First-principles data

When ordered CrSe$_{0.5}$Te$_{0.5}$ in Pmn2$_1$ is calculated with DFT-LDA, the magnetic moment is 0.00 μB/atom.

We ran revTPSS on ScNiO$_3$ in R3 (remark: doubtful: the cells may be in different spin or electronic states, so their differences needn't come from the stated change) and found that its magnetic moment is 0.20 μB/atom.

When ordered ReSSe$_{0.5}$Te$_{0.5}$ in P3m1 is calculated with rVV10, the magnetic moment is 0.08 μB/atom.

We ran PBE+U on ScBi$_2$FeO$_6$ in R3 ((0001) plane strained biaxially by -0.5%) and found that its magnetic moment is 0.50 μB/atom.

We ran PBE+U on Ca$_2$NiAl$_3$O$_8$ in P2$_1$ and found that its magnetic moment is 0.21 μB/atom.

We ran optB88-vdW on ordered NiPS$_{1.5}$Se$_{1.5}$ in R3 and found that its magnetic moment is 0.00 μB/atom.

When VFeNiGe in F-43m is calculated with optB86b-vdW, the magnetic moment is 0.29 μB/atom.

When Rb$_2$V$_6$O$_{13}$ in C2/m is calculated with DFT (r2SCAN), the magnetic moment is 0.29 μB/atom.

When Pr3Tl in Pm-3m (on the lattice of La3Tl) is calculated with DFT (r2SCAN), the magnetic moment is 2.12 μB/atom. Experimentally, unstrained Pr3Tl (Cu3Au type, Pm-3m) has a saturation moment per atom of 0.563 μB (approximate value, per Pr).

We ran DFT (r2SCAN) on CuSeO4 in Cmcm and found that its magnetic moment is 0.17 μB/atom.

We ran DFT (PBE) on RuCo$_2$Cu in Cm ((100) plane strained biaxially by +3%) and found that its magnetic moment is 0.97 μB/atom.

We ran DFT (PBEsol) on ordered NaCrP$_{0.25}$As$_{0.75}$ in Pmm2 and found that its magnetic moment is 0.75 μB/atom.